Computed values

Formula; Space group; Case; Method; Result
Sn2LiAs2; R-3m; -; r2SCAN, for the best-conducting or the mean polarisation; "interband onset energy (interband ε₂ = 1, best-conducting or average polarisation) 0.75 eV; lowest plasmon energy ħω_p (highest-conductivity or averaged polarization) 0.69 eV"
ZrHCl2; Cmcm; -; r2SCAN, for the best-conducting or the mean polarisation; "interband onset energy (interband ε₂ = 1, best-conducting or average polarisation) 3.19 eV; lowest plasmon energy ħω_p (highest-conductivity or averaged polarization) 2.28 eV"
Ba2Sb; I4/mmm; -; r2SCAN+rVV10, for the best-conducting or the mean polarisation; interband onset energy (interband ε₂ = 1, best-conducting or average polarisation) 0.33 eV
K3H2; P-3m1; -; r2SCAN, for the best-conducting or the mean polarisation; "interband onset energy (interband ε₂ = 1, best-conducting or average polarisation) 3.77 eV; lowest plasmon energy ħω_p (highest-conductivity or averaged polarization) 1.60 eV"
HgAg5SbO6; P-31c; -; r2SCAN+rVV10, for the best-conducting or the mean polarisation; interband onset energy (interband ε₂ = 1, best-conducting or average polarisation) 1.12 eV
KNa2MgP; P4/nmm; -; r2SCAN+rVV10, for the best-conducting or the mean polarisation; "interband onset energy (interband ε₂ = 1, best-conducting or average polarisation) 2.27 eV; lowest plasmon energy ħω_p (highest-conductivity or averaged polarization) 1.94 eV"
NbCa2ON2; P-3m1; -; r2SCAN+rVV10, for the best-conducting or the mean polarisation; interband onset energy (interband ε₂ = 1, best-conducting or average polarisation) 1.12 eV
TiSc2N3; P-3m1; -; r2SCAN, for the best-conducting or the mean polarisation; "interband onset energy (interband ε₂ = 1, best-conducting or average polarisation) 0.65 eV; lowest plasmon energy ħω_p (highest-conductivity or averaged polarization) 1.71 eV"
ThCr2Si2-type Zn2BaAs2; -; -; r2SCAN, for the best-conducting or the mean polarisation; interband onset energy (interband ε₂ = 1, best-conducting or average polarisation) 0.62 eV
SrLi2Si; Pmmn; -; r2SCAN, for the best-conducting or the mean polarisation; interband onset energy (interband ε₂ = 1, best-conducting or average polarisation) 0.80 eV
ZnBN; R-3m; -; r2SCAN+rVV10, for the best-conducting or the mean polarisation; "interband onset energy (interband ε₂ = 1, best-conducting or average polarisation) 1.32 eV; lowest plasmon energy ħω_p (highest-conductivity or averaged polarization) 4.74 eV"
CsY4Se5; P-6m2; -; r2SCAN+rVV10, for the best-conducting or the mean polarisation; interband onset energy (interband ε₂ = 1, best-conducting or average polarisation) 0.33 eV
WC-type RuB; -; -; r2SCAN, for the best-conducting or the mean polarisation; "interband onset energy (interband ε₂ = 1, best-conducting or average polarisation) 0.68 eV; lowest plasmon energy ħω_p (highest-conductivity or averaged polarization) 13.57 eV"
Sc3Li2O5; C2/m; -; r2SCAN, for the best-conducting or the mean polarisation; "interband onset energy (interband ε₂ = 1, best-conducting or average polarisation) 5.45 eV; lowest plasmon energy ħω_p (highest-conductivity or averaged polarization) 2.15 eV"
SrAs; P-6m2; wavelength: 633, thickness: 10; PBEsol, for the best-conducting or the mean polarisation; interband onset energy (interband ε₂ = 1, best-conducting or average polarisation) 1.26 eV
Tl2PdSe2; Pbam; -; r2SCAN+rVV10, for the best-conducting or the mean polarisation; interband onset energy (interband ε₂ = 1, best-conducting or average polarisation) 0.66 eV